| compound | symmetry | system | method | remark | result |
|---|---|---|---|---|---|
| clean (0001) facet of Ru | - | NH3 adsorbed, 1.01 nm² cell, gas at 10 Pa | transition-state theory on optB88-vdW//r²SCAN+rVV10 | not checked against measurements | log10 of the equilibrium fractional coverage by the intact molecule, ignoring reactions (250 °C) -0.9 |
| ZnInGaO4 | R3m | Sb on Zn's site | G0W0@r²SCAN + r²SCAN relaxation energies | a charge may not be stable; the host's gap may be too narrow; not converged with the cell's size; not checked against measurements | transition level above valence band (+2/+1) 2.72 eV |
| amorphous 2:2:1 indium-gallium-zinc oxide | - | In atom (neighbours O at 2.12, 2.14, 2.22, 2.23, 2.24 and 2.29 Å; nearest metal Ga at 3.03 Å; 3.29 Å from the defect) at interstitial H (charge +1; as a hydroxyl; nearest metals Ga at 2.4 Å, In at 2.5 Å, Ga at 2.7 Å, Ga at 2.8 Å and In at 3.2 Å) | LAK on r²SCAN geometries | such values missed their lab check, which had only other elements; a learned potential made the glass; the sign means little, as η is near 1 | quadrupole coupling C_Q of ¹¹⁵In 118 MHz; field-gradient asymmetry η 0.90 |
| α-cristobalite SiO2(101) surface with 4.9 single silanol groups per nm² | - | surface O atom (bonded to H, and to O of the adsorbate; accepting an H bond from O, donating an H bond to O; 0.1 Å above the adsorbate-free surface's top heavy atom) beside reacted atomic O (turned into HO2 (with OH from the slab, on Si)), coverage 0.61 per nm² | r²SCAN on r²SCAN+rVV10 geometries | other products may be lower; less sure, as electrons probably drifted into a level that the hole pulls down | Bader charge of O (with the core hole, counting its charge) -0.42 e |
| Si(110) (rest of the surface covered with H) | - | reaction SiCl3* + H* → SiCl2* + HCl(g) (elimination from an adsorbed fragment; the group's Cl leaves with the other site's H, and its Si atom bonds to that site) at two bonded surface atoms (Si-SiCl3 and Si-H), 1.25 nm² cell | HSE06-D3(BJ)//r²SCAN+rVV10 | not checked against measurements | activation barrier 3.05 eV; reverse barrier (from the adsorbed products) 0.77 eV |
| Cu | Fm-3m | Mg on Cu's site at the 1/2⟨110⟩ 60° dislocation, Burgers vector 1/2⟨110⟩, line along ⟨110⟩, glide plane (111), one defect per 7.6 Å of line | DFT (PBEsol) | - | distance from Mg to its nearest atom (in the bulk) 2.55 Å; Löwdin charge of Mg (in the bulk) 0.94 e |
| tetragonal CuAl2 | #140 | H-N interstitial pair, θ phase structure, 96-site supercell, 2.94 Å apart, sharing no host neighbours, H beside 2 Al, N beside 4 Al | DFT (r2SCAN) | - | change in the relaxation volume on pairing -1.5 Å³; largest displacement of a host atom 0.25 Å; Bader charge of H -0.93 e; shortest H-Al distance 1.69 Å; Bader charge of N -2.39 e; shortest N-Al distance 1.89 Å |
| amorphous HfO2 with 6.7 OH per 100 Å² of surface | - | reaction [C2H3O2]* + HfCp2Cl2 → Cl* + [C2H3O2]Hf(C5H5)2Cl* (HfCp2Cl2 = dichlorobis(cyclopentadienyl)hafnium) at a full inhibitor layer of acetic acid (bound by AcOH + OH* → C2H3O2* + H2O; 6.7 per nm²), less one molecule per cell,, 1.19 nm² cell | optB88-vdW//r²SCAN+rVV10 | not checked against measurements; one patch of a glass that a learned potential made | reaction energy (from the separated reactants to the adsorbed products) 0.09 eV |
| amorphous Al2O3 with 7.2 OH per nm² | - | ethanethiol adsorbed, 1.11 nm² cell, gas at 10 Pa | transition-state theory on optB88-vdW//r²SCAN+rVV10 | not checked against measurements; one patch of a glass that a learned potential made; the slab has a lower form | log10 of the equilibrium fractional coverage by the intact molecule, ignoring reactions (250 °C) -5.0 |
| free-standing single layer of 1T-SnS2 with one adsorbed copper atom | - | - | r²SCAN+rVV10 | depends on the cell's size; such values missed their lab check | transition level above valence band (0/-1) 2.01 eV; transition level below conduction band (0/-1) -0.06 eV; transition level relative to the vacuum level (0/-1) -5.10 eV |